DFT results

Task: estimate the HSEsol result for barium on the lanthanum site (Ba_{La}) in Ca2LaAl9 (R-3m) (1 out of 4).
Answer: D(E) averaged from about 0.4 eV below to about 0.4 eV above EF 0.371 states/eV per atom

Task: estimate the GGA-PBEsol result for a neutral zinc monovacancy (V_{Zn}) (site 1 of 3) in Sr5Zn6 (Cmmm) (Sr-rich environment, 33 atoms per supercell).
Answer: energy of formation 0.30 eV

Q: What does vdW-DF-cx give for the (110) surface of Ag2PdSnF8 (P-1) (11.2 Å film)?
A: The ionization potential (IP) is 6.51 eV.

Q: What does GGA-PBEsol give for manganese on the ruthenium site (Mn_{Ru}) in RuCoCu2 (P4/mmm) (1 out of 9)?
A: The D(E) averaged from about 0.4 eV below to about 0.4 eV above EF is 1.124 states/eV per atom, the electron spin polarization in an energy window around EF is -30.64 %, the net spin magnetisation per cell is 20.52 Bohr magnetons and the max. atomic spin moment ms is 2.880 Bohr magnetons.

Q: What does r2SCAN+rVV10 give for neutral antisite aluminum on the indium sublattice (Al_{In}) in Li2InAlSe4 (I-42m) (calculated in a cell of 40 atoms)?
A: The computed largest Eg near the Fermi energy is 2.111 eV and the computed E_LUMO − E_HOMO is 2.111 eV.

Task: estimate the BEEF-vdW result for the (100) surface of VRh (Cmmm) (17.3 Å film) (remark: doubtful: it includes the strain energy of another functional's geometry).
Answer: surface energy per unit area 2.81 J/m^2

Task: estimate the r2SCAN+SOC result for the LuAg4(101) surface (I4/m) (10.5 Å thick film).
Answer: computed band-gap energy 0.00 eV

Q: What does WC give for selenium on the tellurium site (Se_{Te}) in stannite Cu2CdSnTe4 (1 out of 16) (remark: doubtful: it includes the strain energy of another functional's geometry)?
A: The energy of substitution is -0.34 eV.

Q: What does HSE12s give for a neutral hafnium monovacancy (V_{Hf}) in HfZrNb2N4 (P3m1) (calculated in a cell of 32 atoms)?
A: The D(E) averaged from about 0.4 eV below to about 0.4 eV above EF is 0.251 states/eV per atom.

Q: What does HSE give for tellurium on the selenium site (Te_{Se}) (site 1 of 3) in Zn7S4Se3 (R3m) (1 out of 9) (remark: doubtful: it includes the strain energy of another functional's geometry)?
A: The energy of substitution is 0.84 eV.

Task: estimate the r2SCAN+D3(BJ)-ATM result for a neutral P vacancy (next to 4 Al) in InAlPSb (R3m) (32-atom cell, from the pure elements).
Answer: energy of formation 3.75 eV

Q: What does HSE12s give for W substituting for V in Ti2V2GeSi (P4mm) (1 in 8)?
A: The D(E) averaged from about 0.4 eV below to about 0.4 eV above EF is 0.415 states/eV per atom.

Q: What does GGA-PBEsol give for the Al(10-11) surface (R-3m) (12.2 Å thick film)?
A: The D(E) averaged from about 0.2 eV below to about 0.2 eV above EF is 0.437 states/eV per atom.

Task: estimate the r²SCAN result for the Cs2LiIrBr6(11-20) surface (P-3m1) (7.4 Å thick film).
Answer: computed direct gap Eg,dir 2.201 eV

Task: estimate the r2SCAN+D3(BJ) result for lutetium on the barium site (Lu_{Ba}) (6-fold site) in palmierite-type Ba3Nb2O8 (1 out of 12).
Answer: energy of substitution 1.99 eV

Q: What does BLYP give for the (110) surface of NbPd (P4/mmm) (11.8 Å film)?
A: The D(E) averaged from about 0.2 eV below to about 0.2 eV above EF is 0.912 states/eV per atom.